Computed values

At the PBEsol level, Zn3Co (I4/mmm) shows a near-Fermi-level density of states (DOS, window half-width ≈ 0.4 eV) of 0.648 states/eV per atom. At the LDA (VWN) level, rhombohedral V3Mo3Si2 (R32) (1/1 SL) shows a near-Fermi-level density of states (DOS, window half-width ≈ 0.4 eV) of 0.519 states/eV per atom. According to r2SCAN, tetragonal Ti4MoCo3 (P4/mmm) has a near-Fermi-level density of states (DOS, window half-width ≈ 0.4 eV) of 0.928 states/eV per atom. At the MN15-L level, rock-salt GaTe (Fm-3m) shows a near-Fermi-level density of states (DOS, window half-width ≈ 0.4 eV) of 0.397 states/eV per atom. According to r2SCAN, orthorhombic Co2CuAl3 (Cmmm) has a near-Fermi-level density of states (DOS, window half-width ≈ 0.4 eV) of 0.501 states/eV per atom. At the r2SCAN level, trigonal TaCoNiAl (P3m1) (3/3 SL) shows a near-Fermi-level density of states (DOS, window half-width ≈ 0.4 eV) of 0.376 states/eV per atom, a spin polarization near the Fermi level of 1.64 %, a polycrystalline shear modulus in the Voigt-Reuss-Hill approximation of 93.82 GPa, a polycrystalline Young's modulus (Hill) of 244.5 GPa, a maximum atom-resolved spin moment of 1.318 μ_B and a Poisson's ratio (Voigt–Reuss–Hill average) of 0.303. At the OFR2 level, cubic Nb6TeS (F4132) (2/2 SL) shows a near-Fermi-level density of states (DOS, window half-width ≈ 0.4 eV) of 0.599 states/eV per atom. At the BLYP level, orthorhombic SrIrRhB2 (F222) (1/1 SL) shows a near-Fermi-level density of states (DOS, window half-width ≈ 0.4 eV) of 0.222 states/eV per atom. According to rVV10, monoclinic NbSeS (C2/m) has a near-Fermi-level density of states (DOS, window half-width ≈ 0.4 eV) of 0.565 states/eV per atom. According to HSE06, orthorhombic Cu3Al (Pmmn) has a near-Fermi-level density of states (DOS, window half-width ≈ 0.4 eV) of 0.253 states/eV per atom. According to revTPSS, trigonal Au4In4BiSb (P-3m1) (1/1 SL) has a near-Fermi-level density of states (DOS, window half-width ≈ 0.4 eV) of 0.411 states/eV per atom. According to optB88-vdW, orthorhombic CdZn2SeTe2 (C222) has a near-Fermi-level density of states (DOS, window half-width ≈ 0.4 eV) of 0.054 states/eV per atom. At the optB86b-vdW level, Ba2Ag4Zn2SiGe (Pmm2) (1 + 1 superlattice) shows a near-Fermi-level density of states (DOS, window half-width ≈ 0.4 eV) of 0.363 states/eV per atom. At the LDA level, SmScP2 (R-3m) shows a near-Fermi-level density of states (DOS, window half-width ≈ 0.4 eV) of 2.294 states/eV per atom, a spin polarization near the Fermi level of 88.82 % and a maximum atom-resolved spin moment of 5.311 μ_B. At the r2SCAN+rVV10 level, Fe2Pt3Co (P4/mmm) shows a near-Fermi-level density of states (DOS, window half-width ≈ 0.4 eV) of 0.663 states/eV per atom, a spin polarization near the Fermi level of -56.42 % and a maximum atom-resolved spin moment of 3.278 μ_B. According to HSE06, orthorhombic Pd2NiPtSi2 (Pmm2) (3/3 SL) has a near-Fermi-level density of states (DOS, window half-width ≈ 0.4 eV) of 0.145 states/eV per atom.